[LC-ωPBE-D3(BJ)/SMD//B3LYP-D4 with no outer waters and a literature proton hydration energy] the aqueous equilibrium [Mn(C2H4NO2)(H2O)4]⁺ ⇌ [Mn(C2H4NO2)(OH)(H2O)3] + H⁺, ligand, in any protonation state: glycinate (remark: the same calculation in ωB97M-V/SMD missed its lab check; the method's mean absolute error on like measurements is 4.1 log units): pKa at 25 °C = 13.6
[r²SCAN-D4/SMD//B3LYP-D4 with 12 explicit outer waters] dissociation equilibrium [Ce(C₃H₃O₄)(OH)(H₂O)₆]²⁺ ⇄ H⁺ + [Ce(C₃H₂O₄)(OH)(H₂O)₄]⁺ + 2 H₂O in aqueous medium, ligand, in any protonation state: malonate (remark: the same calculation in ωB97M-V/SMD missed its lab check; the method's mean absolute error on like measurements is 2.6 log units): pKa at 25 °C = 0.3
[PBE0-D3(BJ)/SMD//B3LYP-D4 with 12 explicit outer waters] aqueous-phase dissociation according to [LaCl₂(H₂O)₇]⁺ ⇄ H⁺ + [LaCl₂(OH)(H₂O)₄] + 2 H₂O (remark: the same calculation in ωB97M-V/SMD missed its lab check; the method's mean absolute error on like measurements is 2.2 log units; a species often fell apart among outer waters): pKa at 25 °C = 6.4
[ωB97M-V/SMD//B3LYP-D4 with no outer waters and a literature proton hydration energy] deprotonation of [Sn(C₆H₅N₃)(H₂O)₃]²⁺ in water to give [Sn(C₆H₅N₃)(OH)(H₂O)₂]⁺ and H⁺, ligand, in any protonation state: benzotriazole (remark: this method missed its lab check; the method's mean absolute error on like measurements is 4.1 log units): pKa at 25 °C = -0.1, standard Gibbs energy of reaction at 25 °C = -0.8 kJ/mol
[ωB97M-V/SMD//B3LYP-D4 with 12 explicit outer waters] the aqueous equilibrium [WO(C6H4O2)(C6H5O2)(OH)] ⇌ [WO(C6H4O2)2(OH)]⁻ + H⁺, ligand, in any protonation state: catecholate (remark: this method missed its lab check; the method's mean absolute error on like measurements is 1.6 log units): pKa at 25 °C = 3.2, standard Gibbs energy of reaction at 25 °C = 18.0 kJ/mol
[ωB97M-V/C-PCM//B3LYP-D4 with no outer waters and a literature proton hydration energy] aqueous-phase deprotonation step [Hg(C₂O₄)(H₂O)₃] → [Hg(C₂O₄)(OH)(H₂O)]⁻ + H₂O + H⁺, ligand, in any protonation state: oxalate (remark: the same calculation in ωB97M-V/SMD missed its lab check): pKa at 25 °C = -1.6
[PBE0-D3(BJ)/SMD//B3LYP-D4 with no outer waters and a literature proton hydration energy] H⁺ release from aqueous [Mg(C₂H₃O₂)(H₂O)₅]⁺ to form dissolved [Mg(C₂H₃O₂)(OH)(H₂O)₄], ligand, in any protonation state: acetate (remark: the same calculation in ωB97M-V/SMD missed its lab check; the method's mean absolute error on like measurements is 4.1 log units): pKa at 25 °C = 16.0
[ωB97M-V/C-PCM//B3LYP-D4 with no outer waters and a literature proton hydration energy] the aqueous equilibrium [Sn(C3H2O4)(H2O)2] ⇌ [Sn(C3H2O4)(OH)]⁻ + H2O + H⁺, ligand, in any protonation state: malonate (remark: the same calculation in ωB97M-V/SMD missed its lab check): pKa at 25 °C = 0.7